At the ωB97M-V//ωB97X-D3(BJ) level, the gas-phase dissociative ionization e⁻ + BCl2(hfac) → BCl(hfac) + Cl⁺ + 2 e⁻ (hfac: hexafluoroacetylacetonato) (remark: not checked against measurements) shows a thermodynamic threshold (T = 0 K) of 15.59 eV.
According to B2GP-PLYP-D3(BJ)//ωB97X-D3(BJ), the gas-phase ion-pair formation e⁻ + SH(NMe2) → SH⁻ + NMe2⁺ (rearranged) + e⁻ (remark: not checked against measurements) has a thermodynamic threshold (T = 0 K) of 6.01 eV.
At the r2SCAN-D4//ωB97X-D3(BJ) level, the gas-phase ion-pair formation e⁻ + Cu(nacnac)(NCMe) → Cu(NCMe)⁻ (as loosely held pieces) + nacnac⁺ (rearranged) + e⁻ (NCMe: acetonitrile, nacnac: N,N'-dimethyl-2,4-pentanediiminato) (remark: not checked against measurements) shows a thermodynamic threshold (T = 0 K) of 7.82 eV.
At the B2GP-PLYP-D3(BJ)//ωB97X-D3(BJ) level, the gas-phase dissociative ionization e⁻ + Y(OEt)3 → Y(OEt)2⁺ + OEt + 2 e⁻ (remark: not checked against measurements; a structure keeps a stray imaginary mode) shows a thermodynamic threshold (T = 0 K) of 10.11 eV.
At the B2GP-PLYP-D3(BJ)//ωB97X-D3(BJ) level, the gas-phase dissociative electron attachment e⁻ + V(OH)(OEt)3 → V(OEt)3 + OH⁻ (remark: not checked against measurements) shows a thermodynamic threshold (T = 0 K) of 2.42 eV.
At the B2GP-PLYP-D3(BJ)//ωB97X-D3(BJ) level, the gas-phase dissociative electron attachment e⁻ + SiF3(iPr-amd) → SiF3 + iPr-amd⁻ (iPr-amd: N,N'-diisopropylacetamidinato) (remark: not checked against measurements) shows a thermodynamic threshold (T = 0 K) of 2.85 eV.
At the ωB97M-V//ωB97X-D3(BJ) level, the gas-phase dissociative ionization e⁻ + W(CO)5(py) → W(CO)4(py) + CO⁺ + 2 e⁻ (py: pyridine) (remark: not checked against measurements) shows a thermodynamic threshold (T = 0 K) of 15.92 eV.
According to ωB97M-V//ωB97X-D3(BJ), the gas-phase dissociative electron attachment e⁻ + SbH2(OSiMe3) → SbH(OSiMe3) + H⁻ (remark: not checked against measurements) has a thermodynamic threshold (T = 0 K) of 1.93 eV.
According to CCSD(T)//ωB97X-D3(BJ), the gas-phase dissociative ionization e⁻ + InBr3(OMe2) → InBr2(OMe2)⁺ + Br + 2 e⁻ (remark: not checked against measurements) has a thermodynamic threshold (T = 0 K) of 10.18 eV.
At the PBE0-D3(BJ)//ωB97X-D3(BJ) level, the gas-phase dissociative electron attachment e⁻ + SePhCl → SeCl + Ph⁻ (remark: not checked against measurements) shows a thermodynamic threshold (T = 0 K) of 2.15 eV.
At the CCSD(T)//ωB97X-D3(BJ) level, the gas-phase ion-pair formation e⁻ + Mo(NtBu)F → Mo(NtBu)⁺ + F⁻ + e⁻ (remark: not checked against measurements; some of this molecule's thresholds have a large triples correction) shows a thermodynamic threshold (T = 0 K) of 8.86 eV.
According to B2GP-PLYP-D3(BJ)//ωB97X-D3(BJ), the gas-phase dissociative ionization e⁻ + SeH(hmds) → Se(hmds) + H⁺ + 2 e⁻ (hmds: bis(trimethylsilyl)amido) (remark: not checked against measurements) has a thermodynamic threshold (T = 0 K) of 16.29 eV.